Calculated properties

Formula, Space group, Case, Method, Remark, Result
Nb4CoSi(201) surface, P4/mcc, spin-restricted, r²SCAN, -, surface energy per unit area 2.7 J/m2
Li6Si2O7, P-421m, -, r2SCAN+rVV10, -, incompressibility 90 GPa
LiInSiO4, Pnma, -, r²SCAN, -, ΔH_f -2.5 eV atom⁻¹
Fe4Ga, I4/m, -, r²SCAN, -, ρ 7.98 g/cm^3; formation energy with respect to competing phases 69 meV/atom; cohesive energy 4.34 eV atom⁻¹; density of states at the Fermi level 0.62 per eV per atom
Tm2Al3, Fdd2, -, r²SCAN, 4f moments left out, net magnetic moment μ 0.0 μB/atom
AgTe2, Pa-3, -, Boltzmann equation in r2SCAN, -, "relative coherence contribution to the lattice thermal conductivity at 300 K (BTE, r2SCAN) 20.00 %; average phonon broadening relative to mode frequency at 300 K from the BTE with the r2SCAN functional 7.00 %"
MgZn3Se4, P-43m, -, G0W0 with spin-orbit coupling, -, theoretical band gap 2.9 eV
defect chalcopyrite CdIn2Se4, I-4, -, "r2SCAN, of the electrons alone, at long wavelengths", -, birefringence magnitude 0.011; refraction index 2.591
Sr3Pt4Cd7(001) surface, C2/m, -, r²SCAN, -, work function 3.6 eV
Cu2ZnGeSe2S2, C2, -, perturbation theory (r2SCAN), -, AMSET input high-frequency relative permittivity 9.7
Gd3YV4O16, C222, -, r2SCAN+U, -, "mean free path at which the normalized cumulative κ_ph reaches 0.5 at 300 K in r²SCAN+U BTE calculations 38.3 nm; four-phonon contribution to the total scattering rate of heat-carrying phonons at 300 K (BTE, r2SCAN+U) 6.3 %"
Zr4Co7Si6, Im-3m, -, r²SCAN, -, G-modulus 125 GPa; E-modulus 308 GPa
MgTi3N4(010) surface, Cmmm, -, r²SCAN, -, surface energy per unit area 1.4 J/m2
Bi2Sn3Te2S4, R-3m, -, HSE, -, theoretical E_g (direct) 0.26 eV; theoretical band gap with SOC 0.08 eV
MgPdTe, F-43m, -, r2SCAN with spin-orbit coupling, -, "signed inversion gap at the r2SCAN level (positive if normal, negative if inverted) -1.38 eV"
Ti2SbP, P63/mmc, -, "r2SCAN, from the optical spectrum", -, free-carrier plasma frequency ω_p 2.32 eV
BeZnSi2P4, I-4, -, r²SCAN, -, ΔH_f -0.4 eV atom⁻¹
RuBe4, Cmcm, (150) surface, r²SCAN, -, work function 5.0 eV
Ca2Pd3, R-3m, -, r2SCAN+rVV10, -, ΔH_f -0.5 eV atom⁻¹
V3Rh2, I4/mmm, -, r²SCAN, -, "300 K resistivity of 8-nm-wide square nanowires from r2SCAN, corrected for spin-orbit interaction where applicable 46.1 micro-ohm cm; r2SCAN Drude scattering time τ of electrons at 300 K, including any SOC correction 5.8 fs; phonon contribution to the electrical resistivity at 77 K (Ziman formula) 6.84 micro-ohm cm; bare plasma frequency from the r2SCAN functional, after any correction for spin-orbit effects 4.25 eV; relative increase in electron-phonon resistivity with temperature at 300 K in r²SCAN (spin-orbit correction included, if any) 0.371 % per K; resistivity along the most resistive direction divided by that along the least resistive (r²SCAN, any spin-orbit correction included) 2.08"
TaMn2Pt9, P4/mmm, -, r²SCAN, -, ΔH_f -0.6 eV atom⁻¹
Rb2Zn3SiP4(001) surface, Ibam, -, r2SCAN+rVV10, -, ionization potential 1.8 eV
FeTiO3, Cc, -, "HSE06, on the structure from r2SCAN+U", -, optical permittivity ε_opt 5.53
YNi3Si2, P6/mmm, -, r²SCAN, -, incompressibility 165 GPa